DFT results

| formula | space group | case | method | remark | result |
|---|---|---|---|---|---|
| amorphous Ga2O3 | - | O atom (bonded to 3 Ga; 2.66 Å from the defect) at an O vacancy (charge 0; the missing O was bonded to 4 Ga; nearest metals Ga at 1.5 Å, Ga at 1.8 Å, Ga at 2.3 Å, Ga at 2.3 Å and Ga at 3.4 Å) | LAK on r²SCAN geometries | such values missed their lab check; a learned potential made the glass | quadrupole coupling C_Q of ¹⁷O -3.91 MHz |
| Bi-doped Ge (Fd-3m, 3.12 at.% substitutional Bi, 1.4×10²¹ cm⁻³) | - | periodically repeated neutral dopants, lattice constants fixed at the undoped r2SCAN values, no SOC, L-point conduction band edge | LAK on r²SCAN geometries | not checked against measurements | dopant scattering potential for electrons (rms matrix element times cell volume, between states 1.11 Å⁻¹ apart and 0.03 eV from the band edge) 55 eV Å³ |
| In-Ga-Zn oxide (amorphous, 2:3:1 metal atomic ratio) | - | Ga atom (bonded to 4 O; 3.37 Å from the defect) at an O vacancy holding two H (charge +2; as one H on metal and a hydroxyl; the missing O was bonded to 2 In, 1 Ga and 1 Zn; nearest metals Ga at 1.8 Å, In at 2.2 Å, Zn at 2.5 Å, In at 2.5 Å and In at 3.6 Å) | HSE06 on r²SCAN geometries | such values missed their lab check; a learned potential made the glass | quadrupole coupling C_Q of ⁷¹Ga 12.6 MHz |
| the reaction Al(N(CH3)2)* → Al* + N(CH3)2* on Al/Co-terminated CoAl(110) | - | - | harmonic transition-state theory on rev-vdW-DF2 | this method missed its lab check on barriers | log10 of the forward rate constant in s⁻¹ (200 °C) -0.7; log10 of the forward rate constant in s⁻¹ (300 °C) 1.4; log10 of the forward rate constant in s⁻¹ (400 °C) 2.9; log10 of the backward rate constant in s⁻¹ (300 °C, per site at unit coverages) 8.4 |
| a free-standing (100) film of 6 cation layers cut from polar orthorhombic (Pca21) Hf0.5Zr0.5O2 | - | polar axis c, Hf and Zr in alternate planes, with 3 H2O taken up on each face per 26 Å² cell | r²SCAN+rVV10 | not checked against measurements | surface stress along the cell's 5.04 Å edge (positive if tensile) -0.34 N/m; surface stress perpendicular to the cell's 5.04 Å edge (positive if tensile) -1.58 N/m; magnitude of the shear surface stress along the cell's 5.04 Å edge 0.11 N/m |
| C | Fd-3m | interstitial F, charge +1, no free-carrier scattering, 1e20 defects/cm³ | PBEsol (partly with r²SCAN force constants) + T-matrix and Boltzmann transport | the same calculation in r2SCAN missed its lab check on dopants that give free carriers; from a small supercell, whose images affect the defect strongly; rough, as an atom is too loosely held to be harmonic | mean phonon-defect scattering rate from the force-constant change alone (4 THz) 0.29 ns⁻¹; mean phonon-defect scattering rate from the force-constant change alone (6 THz) 14 ns⁻¹; mean phonon-defect scattering rate from the force-constant change alone (8 THz) 62 ns⁻¹; mean phonon-defect scattering rate from the force-constant change alone (12 THz) 23 ns⁻¹; mean phonon-defect scattering rate from the force-constant change alone (16 THz) 80 ns⁻¹; mean phonon-defect scattering rate from the force-constant change alone (24 THz) 88 ns⁻¹ |
| N(O) substitutional point defect at the 180° domain wall with (100) wall plane in FE orthorhombic Pca2_1 Hf$_{0.5}$Zr$_{0.5}$O$_{2}$ | - | with the tetragonal pattern reversed and the polar layers in register, cations ordered in planes that alternate along c, charge -1, defect at (0.25, 0.25, 0.25) of the non-polar parent's cell, 4-fold O site, one defect per 51 Å² of wall, wall moving with oxygen crossing the cation plane | LDA on r²SCAN+rVV10 geometries | not checked against measurements | barrier for the same area of wall without the defect 0.138 eV |
| gaseous GeF2Cl⁻ | - | singlet, anion of: chlorodifluorogermyl radical | ωB97X-D3(BJ) | - | Hirshfeld charge on the Ge atom 0.10 e; Hirshfeld charge on each F atom -0.35 e; Hirshfeld charge on the Cl atom -0.40 e |